Computed values

Within DFT-PBEsol, La4N3H2F in P2/m, #10 is found to have a mean distance from F to its 4 nearest neighbours of 2.823 Å and a mean distance from H to its 4 nearest neighbours of 2.522 Å.